Calculated properties

Q: What does r2SCAN meta-GGA give for an ordered alloy with O on 1 of 16 Si sites in Si (Fd-3m) (neutral Si15O cell of symmetry Imm2, in tension along [111], other stresses relaxed) (remark: the cell distorts with no load, and only one orientation of that was followed)?
A: The bond length d of the most stretched Si–Si pair at a tensile strain of 12.5% is 2.608 angstrom, the bond length d of the most stretched Si–Si pair at a tensile strain of 15% is 2.689 angstrom, the bond length d of the most stretched Si–Si pair at a tensile strain of 17.5% is 2.804 angstrom, the bond length d of the most stretched Si–Si pair at a tensile strain of 20% is 2.941 angstrom and the bond length d of the most stretched Si–Si pair at a tensile strain of 22.5% is 3.178 angstrom.